| compound | symmetry | method | remark | mixing energy relative to Bi4STe5 and Bi4SSe5 in the Cm structure [meV per atom] |
|---|---|---|---|---|
| Bi4STe4Se | Cm | PBEsol+D3(BJ) | doubtful: it includes the strain energy of another functional's geometry | -9.774 |